First-principles data

Calculations on β-BMo with r2SCAN+rVV10 yield a shear modulus of elasticity of 211 GPa and a modulus of elasticity of 521 GPa. When BMo (α, I41/amd) is measured, the Young's modulus is 345 GPa (298 K). With r2SCANh, we obtain for Mo6NaSe8 [No. 1] a theoretical density of 6.38 g cm⁻³ and a ΔE vs. competing phases of 27 meV atom⁻¹. Calculations on the (210) surface of BaZn11 [No. 141] with DFT (r2SCAN) yield a WF of 3.58 eV. With DFT (r2SCAN), we obtain for the (131) surface of NbOsTi [No. 63] a WF of 4.50 eV. Calculations on the (111) surface of AuCu3-type Pt3Y with DFT (r2SCAN) yield a DFT-r2SCAN adsorption energy of atomic carbon of 0.981 eV, a CH3 adsorption energy (r2SCAN) of 0.33 eV and a r²SCAN adsorption energy difference ΔE_C − ΔE_CH3 of 0.65 eV. With r2SCAN+rVV10, we obtain for the (0001) surface of SiTe [No. 164] a WF of 4.57 eV. Calculations on the (010) surface of Al24BiGa7N32 [No. 8] with DFT (r2SCAN) yield a specific surface energy of 2.13 J m-2. Calculations on MgSb4Te7 [No. 164] with a fit to the RPA's screening (on r2SCAN's bands) yield an inverse screening radius of 1.15 Å⁻¹. Calculations on Fe7Ga3 [No. 166] (elements: metals) with DFT (r2SCAN) yield an energy cost of the most favourable interchange of two atoms of different species of -0.39 eV. With DFT (PBEsol), we obtain for Cu2LaNi3 [No. 191] an average volume per atom of 14.2 A^3/atom. Calculations on O4SrW [No. 125] with r2SCAN+rVV10 yield an average volume per atom of 14.3 A^3/atom. Calculations on Te4TiZr [No. 10] with r2SCAN+rVV10 yield an average volume per atom of 29.1 A^3/atom. Calculations on skutterudite Co2Ge3S3 [No. 148] with DFT (r2SCAN) yield a theoretical density of 5.60 g cm⁻³, a ΔE vs. competing phases of -72 meV atom⁻¹ and a cohesive energy per atom of 4.16 eV/atom. In the lab, Co2Ge3S3 (R3) shows a density of 5.54 g/cm³ (directly measured density). With DFT (r2SCAN), we obtain for the (111) surface of B2 FeRh [No. 221] a specific surface energy of 2.39 J m-2. Calculations on CeP12Ru4 [No. 204] with DFT (r2SCAN) yield an average volume per atom of 15.4 A^3/atom. Calculations on Ga15NiO48Si16 [No. 157] with DFT (r2SCAN) yield an average volume per atom of 11.4 A^3/atom. With r2SCAN+rVV10, we obtain for the (111) surface of Ag2CuSbTe4 [No. 121] a specific surface energy of 0.38 J m-2. With HSEsol, we obtain for Cd4Mg11SnTe16 [No. 121] a calculated band-gap energy (incl. SOC) of 1.49 eV, a theoretical density of 4.39 g cm⁻³ and a ΔE vs. competing phases of 35 meV atom⁻¹. With DFT (r2SCAN), we obtain for the (011) surface of Ag23F8KS8 [No. 1] a specific surface energy of 0.36 J m-2. Calculations on AgHg2F3 [C2/m] with r2SCAN+D4 yield an E_form of -1.26 eV/atom. With DFT (r2SCAN), we obtain for Hf3O10Sr4 [No. 139] a net spin moment of 0.00 μB per atom. Calculations on KRuP [P4/nmm] with r2SCAN+rVV10 yield a theoretical density of 4.35 g cm⁻³, a ΔE vs. competing phases of 11 meV atom⁻¹, a cohesive energy per atom of 4.35 eV/atom and a total density of states (TDOS) at E_F of 0.19 per eV per atom. With DFT (r2SCAN), we obtain for the (11-2) surface of Cr3Ir7 [No. 12] (non-spin-polarized) a WF of 5.33 eV. With the study of a defect (r2SCAN, against HSE06's band edges), we obtain for an In_Si center in CdP4Si2Zn [No. 82] a defect formation energy for a midgap Fermi level, minimized over the allowed atomic chemical potentials of 0.49 eV and an E_form (lowest-energy defect site, midgap E_F, growth conditions favouring the defect) of 0.49 eV. With hybrid DFT (HSE06), we obtain for Ba3C3IrN3 [No. 176] a calculated electronic band gap of 1.14 eV. Calculations on the (110) surface of Al2Se2Te [No. 109] with DFT (r2SCAN) yield a specific surface energy of 0.42 J m-2. With r2SCAN+rVV10, we obtain for the (11-20) surface of CdIn4P4Se [No. 160] an IP of 5.47 eV. With DFT (r2SCAN), we obtain for the (110) surface of CaY2Se4 [P2/m] a specific surface energy of 0.58 J m-2. With r2SCAN+rVV10, we obtain for the (103) surface of BiIn2Te3 [Immm] a WF of 4.33 eV. With DFT (r2SCAN), we obtain for HfPdSi [No. 62] a theoretical density of 10.81 g cm⁻³, a ΔE vs. competing phases of -82 meV atom⁻¹, a cohesive energy per atom of 6.02 eV/atom and a total density of states (TDOS) at E_F of 0.06 per eV per atom. Calculations on the (14-50) surface of Rh3Ti4 [No. 148] with DFT (r2SCAN) yield a specific surface energy of 1.92 J m-2. With r2SCAN+rVV10, we obtain for the (130) surface of C49 TiSi2 [Cmcm] a WF of 4.40 eV. Experimentally, TiSi2 (Fddd) has a work function of 3.95 eV.